amorphous InGaZnO₄ with an amorphous Al₂O₃ overlayer, In atom (bonded to 3 O at 2.11 to 2.31 Å and 1 Al at 2.87 Å; 2.0 Å from the defect's centre; 0.9 Å into the amorphous InGaZnO4 from the interface) at an O vacancy (charge 0; 0.4 Å into the amorphous Al2O3 from the interface) in a stack by HSE06 ΔSCF (remark: atoms' shifts narrowly missed their lab check; one small model of the interface; includes a wider rearrangement of the stack) => In 3d core-electron binding energy shift (ΔCEBE), zeroed at the interior average of the amorphous InGaZnO₄ film without the defect -0.23 eV
monoclinic HfO2(010) between TiN(001) electrodes with 3.7 more O per nm², N atom (bonded to 1 H at 1.04 Å and 3 Ti at 2.15 to 2.29 Å; bonded to the added H; 2.1 Å into the electrode from the electrode's outer plane) at interstitial H (2.7 Å into the electrode from the electrode's outer plane) in a stack by r2SCAN ΔSCF (remark: atoms' shifts narrowly missed their lab check; one small model of the interface) => N 1s core-level shift relative to the same atom in the defect-free structure 0.71 eV
rhodium monosilicide in Pnma, No. 62, Cᵢ defect by RPBE (remark: not checked against measurements) => formation energy above that of the most favorable C site, at the Rh-rich extreme where the formation energy of a native defect falls to zero 1.38 eV, formation energy above that of the most favorable C site, at the Si-rich extreme where the formation energy of a native defect falls to zero 0.96 eV, relative formation energy of C (most stable site = 0) at chemical potentials midway between the two limits 0.00 eV
hafnium mononitride in Fm-3m, No. 225, anion-centered coherent twin boundary (CTB) on (111) by LDA on r2SCAN geometries (remark: not checked against measurements) => planar fault energy 1091 mJ/m²
the reaction CH3C(CH2)CH3* + O* → CH3C(CH2)CH2* + OH* on Mo(321) by r2SCAN+rVV10//rev-vdW-DF2 (remark: the same calculation in rev-vdW-DF2 missed its lab check) => barrier height from the separately adsorbed reactants 1.22 eV
4-atom Ag cluster on bare W-terminated WC(0001), lowest flat-lying form by r2SCAN+rVV10 => shortest Ag-Ag distance in the cluster 2.82 Å, shortest bond length to surface W 2.74 Å, cluster charge by Bader (QTAIM) partitioning -0.91 e, cluster-projected net spin moment, Hirshfeld scheme 0.0 Bohr magnetons, E_adh, frozen free-cluster reference (positive = bound) 7.79 eV
SiHMe3 adsorbed on bare TiN(100), coverage 0.86 per nm², intact by rev-vdW-DF2 (remark: the same calculation in r2SCAN+rVV10 missed its lab check) => adsorbate binding energy E_b (more negative = stronger binding) -0.61 eV
amorphous SiO₂ surface at a coverage of 4.1 OH per nm², N atom (in H8NSi3; bonded to 3 Si) of the adsorbed product of the step O-H* + SiH3(NSi2H6) → O-SiH2(NSi2H6)* + H2, coverage 0.69 per nm² by r2SCAN ΔSCF on r2SCAN+rVV10 geometries (remark: not checked against measurements; one small patch, and a learned potential made the glass; the surface is metastable, as it has a lower form; the product may have lower forms) => N 1s CLS relative to N coordinated to 3 Si in an isolated SiH₃(NSi₂H₆) molecule -0.27 eV, N 1s binding-energy shift excluding final-state relaxation, relative to N coordinated to 3 Si in gaseous SiH₃(NSi₂H₆) 0.44 eV, screening term in ΔE_B(N 1s) relative to N bound to 3 Si in SiH₃(NSi₂H₆)(g) -0.71 eV
alpha-aluminium oxide in R-3c, No. 167, Pᵢ defect by HSE06 => d_NN(P–O) at q = +5 1.62 Å, d_NN(P–O) at q = +4 1.59 Å, d_NN(P–O) at q = +3 1.59 Å, d_NN(P–O) at q = +1 1.77 Å, d_NN(P–O) at q = -1 1.63 Å, d_NN(P–Al) at q = -3 2.14 Å
the reaction CHCHCHCHCHCH* → 2 CHCHCH* on Cu(111) by harmonic transition-state theory on rev-vdW-DF2 (remark: this method missed its lab check on barriers) => log10 k_f(200 °C) in s⁻¹ -3.3, log10 k_f(300 °C) in s⁻¹ -0.4, log10 k_f(400 °C) in s⁻¹ 1.7, log10 of the reverse reaction rate per site in s⁻¹ at unit coverages and 300 °C 9.2
elemental silicon, B_Si–Feᵢ, charge 0, spin 3/2, about C3v symmetry, nucleus: B with 4 Si at 2.07 to 2.13 Å and 1 Fe at 2.26 Å, part of the defect, 2.26 Å from the atom with the most spin by HSE06 => C_Q(¹¹B) -0.40 MHz, electric field gradient asymmetry parameter 0.00, N↑ − N↓ in the atom's Voronoi cell 0.015 electrons, local s-channel spin population (PAW-sphere projection) -0.003 electrons, p-orbital spin population in the atom's PAW sphere 0.008 electrons
Si-terminated tetragonal WSi₂(112) surface with one Si atom at 0.5 Å depth replaced by S, S relaxes off the site by rev-vdW-DF2 (remark: this method missed its lab check on pure metals; metastable, as a structure with a displaced host atom lies lower) => E_sub (S from H₂S(g) − H₂(g), Si to Si(s)) -0.75 eV, energy of segregation from the corresponding site 4.4 Å deep to this site (negative if favorable) -1.62 eV